At the r²SCAN+rVV10 level, the reaction Si-H + NH3 → Si-NH2 + H2 of one molecule with one Si-H bond in hydrogenated a-SiC containing 42 atom % H (Si40C44H60 supercell) (at one 1.49 Å bond picked for a low transition state, with the attacked Si bonded to 1 H and 3 C, and the leaving H to 1 Si, at the transition state) (remark: the glass is a bond-switching model; the highest of 2 saddles) shows a Si–H distance (attacked atom to leaving atom) of 1.99 Å, a distance of the molecule's nitrogen atom from the attacked silicon atom of 1.89 Å, a distance between the N of the molecule and the transferred H of 1.02 Å and an interatomic distance from the departing H to the transferring H of 2.09 Å.